formula	system	theory	remark	result
initially clean Mo(100) after adsorption of 20.2 H atoms per nm²	reaction 1/2 H2(g) → H(surface), 0.79 nm² supercell	RPBE//r2SCAN+rVV10	r2SCAN+rVV10 missed its lab check; r2SCAN+rVV10's magnetism here may be an artefact	mean reaction energy (from zero up to this coverage) -0.47 eV; mean reaction energy (from 15.2 per nm² up to this coverage) -0.45 eV
hydroxylated alpha-phase Al₂O₃ (0001) with 15.3 × 10¹⁴ bridging OH groups per cm²	N atom (bonded to 2 C and Ta; accepting an H bond from O; one of 3 alike) of intact adsorbed Ta(NtBu)(NMe2)3, adsorbed at a surface density of 0.73 × 10¹⁴ per cm²	PBEsol ΔSCF on r2SCAN+rVV10 geometries	its lab check passed, but had no case like this	core-level N 1s binding energy (from the vacuum level of the adsorbate-free surface, calibrated to one measured line) 402.49 eV
Y,Nb co-doped antipolar orthorhombic Pbca ZrO₂ with 6.25% Y and 6.25% Nb on the cation sites	in-plane cell vectors of the polar phase's (001) plane scaled by +2% biaxial strain, own orientation of lowest energy, one special quasi-random Zr₂₈Y₂Nb₂O₆₄ cell	r2SCAN+rVV10	not checked against measurements	shortest edge of the pseudocubic cell 4.957 Å; middle edge of the pseudocubic cell 5.170 Å; longest edge of the pseudocubic cell 5.381 Å
C54-type TiSi₂(001), clean and reconstructed, after I adsorption at 7.7 nm⁻²	reaction I(g) → I(surface), 1.57 nm² supercell	rev-vdW-DF2//r2SCAN+rVV10	not checked against measurements; a rebuilt layer, which a real surface needn't reach	mean reaction energy (from zero up to this coverage) -2.67 eV